DFT results

melt-quenched amorphous ZrSi (atomic ratio Zr:Si = 74:26); DFT (r2SCAN) (remark: a learned potential made the glass); density ρ: 5.991 g cm⁻³; average coordination number: 12.0; average bond length d_avg: 3.101 angstrom; per-atom formation energy: -0.420 eV per atom
melt-quenched amorphous CoMoB (atomic ratio Co:Mo:B = 71:12:17); DFT (r2SCAN) (remark: a learned potential made the glass); density ρ: 8.690 g cm⁻³; average coordination number: 12.2; average bond length d_avg: 2.465 angstrom; per-atom formation energy: 0.0928 eV per atom
glassy Hf20.8La15.1O64.2; r2SCAN+rVV10 (remark: a learned potential made the glass); density ρ: 8.027 g cm⁻³; Young modulus: 109 GPa; cation coordination number (mean): 6.63; average bond length d_avg: 2.285 angstrom; per-atom formation energy: -3.76 eV per atom
glassy Zr22Hf11.3O66.7; r2SCAN+rVV10 (remark: a learned potential made the glass); density ρ: 6.929 g cm⁻³; Young modulus: 138 GPa; cation coordination number (mean): 6.58; average bond length d_avg: 2.125 angstrom; per-atom formation energy: -3.69 eV per atom
amorphous Ta39Hf34La27 oxide; r2SCAN+rVV10 (remark: a learned potential made the glass); density ρ: 8.002 g cm⁻³; Young modulus: 107 GPa; cation coordination number (mean): 6.49; average bond length d_avg: 2.193 angstrom; per-atom formation energy: -3.48 eV per atom
glassy Ta18.7Al8.9Ge4.1O68.3; r2SCAN+rVV10 (remark: a learned potential made the glass); density ρ: 6.121 g cm⁻³; Young modulus: 91.2 GPa; cation coordination number (mean): 5.07; average bond length d_avg: 1.889 angstrom; per-atom formation energy: -2.90 eV per atom
glassy Si–La–O–N (36.2 at.% Si, 5.9 at.% La, 11 at.% O and 46.9 at.% N); r2SCAN+rVV10 (remark: a learned potential made the glass); density ρ: 3.611 g cm⁻³; Young modulus: 178 GPa; cation coordination number (mean): 4.40; average bond length d_avg: 1.923 angstrom; per-atom formation energy: -1.52 eV per atom
glassy GeSbSe (atomic ratio Ge:Sb:Se = 49:17:34); r2SCAN+rVV10 (remark: a learned potential made the glass); density ρ: 5.150 g cm⁻³; Young modulus: 39.6 GPa; average coordination number: 3.19; average bond length d_avg: 2.542 angstrom; per-atom formation energy: -0.0212 eV per atom
glassy InGeTeSe (atomic ratio In:Ge:Te:Se = 6:9:19:66); r2SCAN+rVV10 (remark: a learned potential made the glass); density ρ: 4.736 g cm⁻³; Young modulus: 16.0 GPa; average coordination number: 2.42; average bond length d_avg: 2.509 angstrom; per-atom formation energy: -0.0791 eV per atom
glassy InSiSe (atomic ratio In:Si:Se = 17:29:54); r2SCAN+rVV10 (remark: a learned potential made the glass); density ρ: 4.128 g cm⁻³; Young modulus: 22.5 GPa; average coordination number: 2.74; average bond length d_avg: 2.447 angstrom; per-atom formation energy: -0.366 eV per atom
glassy Hf24.9Al10.2O65; r2SCAN+rVV10 (remark: a learned potential made the glass); density ρ: 8.080 g cm⁻³; Young modulus: 163 GPa; cation coordination number (mean): 5.95; average bond length d_avg: 2.043 angstrom; per-atom formation energy: -3.60 eV per atom
glassy Zn31.5Ga14.8O53.7; r2SCAN+rVV10 (remark: a learned potential made the glass); density ρ: 5.381 g cm⁻³; Young modulus: 93.0 GPa; cation coordination number (mean): 4.21; average bond length d_avg: 1.945 angstrom; per-atom formation energy: -1.71 eV per atom
glassy In29.6W6.5O63.9; r2SCAN+rVV10 (remark: a learned potential made the glass); density ρ: 7.054 g cm⁻³; Young modulus: 93.0 GPa; cation coordination number (mean): 5.72; average bond length d_avg: 2.115 angstrom; per-atom formation energy: -1.90 eV per atom
glassy Zr12.5La9.1Si9.1Hf4.2O65.2; r2SCAN+rVV10 (remark: a learned potential made the glass); density ρ: 5.483 g cm⁻³; Young modulus: 103 GPa; cation coordination number (mean): 6.00; average bond length d_avg: 2.161 angstrom; per-atom formation energy: -3.54 eV per atom
glassy Ta19.1La13.3O67.6; r2SCAN+rVV10 (remark: a learned potential made the glass); density ρ: 7.337 g cm⁻³; Young modulus: 87.7 GPa; cation coordination number (mean): 6.47; average bond length d_avg: 2.224 angstrom; per-atom formation energy: -3.38 eV per atom
glassy Ti16.3Ge5Te12O66.7; r2SCAN+rVV10 (remark: a learned potential made the glass); density ρ: 4.559 g cm⁻³; Young modulus: 70.5 GPa; cation coordination number (mean): 4.80; average bond length d_avg: 1.908 angstrom; per-atom formation energy: -2.26 eV per atom